First-principles data

PBE0-D3(BJ) run on gas-phase reaction Zn(acac)2(PMe3) → Zn(acac)2 + PMe3, acac: acetylacetonato finished: initial-state Zn-P bond length for the ligand that is lost = 2.401 Å, total Wiberg-Mayer bond order to the dissociating ligand = 0.28, relaxed bond force constant k_relaxed for the bond that dissociates = 69 N/m, Bader fragment charge of the leaving ligand before dissociation = 0.22 e, electronic dissociation energy with fragments kept at their geometries in the reactant = 131 kJ/mol
r2SCAN + a Boltzmann size-effect model run on Ge₂LuNi₂ (I4/mmm, tetragonal), (100) surface orientation, in-plane transport direction orthogonal to [010], no grain boundaries, purely diffuse surface scattering (remark: not checked against measurements; its bulk resistivity comes from a calculation that missed its lab check) finished: thin-film resistivity at 295 K and 5 nm thickness = 21.9 micro-ohm cm, thin-film resistivity at 295 K and 10 nm thickness = 18.8 micro-ohm cm, thin-film resistivity at 295 K and 20 nm thickness = 17.2 micro-ohm cm
r²SCAN run on low quartz (O₂Si), Na interstitial defect next to substitutional C on the Si site (Naᵢ–C_Si), charge +1, C1 symmetry, atom: the defect's C, with 4 O as neighbours finished: highest single-atom vibrational wavenumber with all other atoms frozen = 1020 cm⁻¹, Einstein wavenumber along the intermediate principal axis (all other atoms fixed) = 932 cm⁻¹, lowest principal Einstein frequency of the atom with the rest of the lattice held fixed = 886 cm⁻¹
rev-vdW-DF2 run on SiI₄ as a crystalline solid, molecular crystal, space group Pa-3, 8 formula units per primitive cell (remark: this method missed its lab check on differences between like compounds; melting and decomposition are ignored; this functional's sublimation energies depend on the pseudopotentials) finished: decimal logarithm of the saturated vapour pressure in Pa at 25 °C = -0.8, decimal logarithm of the saturated vapour pressure in Pa at 50 °C = 0.3, decimal logarithm of the saturated vapour pressure in Pa at 100 °C = 2.1, decimal logarithm of the saturated vapour pressure in Pa at 150 °C = 3.4, temperature for a sublimation pressure of 1 Torr = 375 K
HSE06-D3(BJ)//r2SCAN+rVV10 run on five-coordinate site of α-AlF₃(011̄2), reaction Al(hfac)* + F* + Hhfac(g) → Al(hfac)2* + HF(g) at a top Al atom (originally bonded to 5 F), cell area 1.92 nm² (remark: not checked against measurements; a state may be metastable) finished: reaction energy of ligand uptake = 1.32 eV
HSE06 ΔSCF run on bilayer of a-Al₂O₃ on top of a-SiO₂, O atom (bonded to 1 Si at 1.63 Å and 2 Al at 1.87 to 1.88 Å; 2.5 Å from the defect's centre; 1.1 Å into the amorphous Al2O3 from the interface) at an O vacancy with added F (charge +1; 0.3 Å into the amorphous Al2O3 from the interface) in a stack (remark: atoms' shifts narrowly missed their lab check; one small model of the interface; includes a wider rearrangement of the stack) finished: O 1s core-electron binding energy shift (ΔCEBE), zeroed at the interior average of the amorphous Al₂O₃ film without the defect = 1.96 eV
a collision-limit estimate on CCSD(T)//PBE0-D3(BJ) run on gas-phase reaction SnCl2(OMe2) → SnCl2 + Me2O (remark: not checked against measurements) finished: log10 of the upper-bound first-order rate constant (s⁻¹) in the high-pressure limit at 200 °C = 9.6, log10 of the upper-bound first-order rate constant (s⁻¹) in the high-pressure limit at 300 °C = 11.0, log10 of the upper-bound first-order rate constant (s⁻¹) in the high-pressure limit at 400 °C = 11.9
r2SCAN with semicore states run on amorphous In-Zn oxide (In:Zn = 1:5), O atom (bonded to 4 Zn at 1.94 to 2.36 Å), defect-free, quenched sample 1 (remark: such values missed their lab check; a learned potential made the glass) finished: nuclear quadrupole coupling constant C_Q of ¹⁷O = -2.37 MHz